According to PBEsol ΔSCF on r²SCAN+rVV10 geometries, an N atom (in C4H10N; bonded to 2 C, and to Ti of the surface) of the adsorbed product of the step SiH2(NEt2)2 → SiH2(NEt2)* + NEt2* on pristine TiN(100) (surface coverage 0.86 nm⁻²) (remark: its lab check passed, but had no case like this; the program warned about the relaxation's electronic state; the product may have lower forms; the hole is probably overscreened in this small cell) has a N 1s core-level binding energy relative to EF (calibrated against one experimental peak) of 397.91 eV and a N 1s CLS relative to the substrate component of 0.48 eV.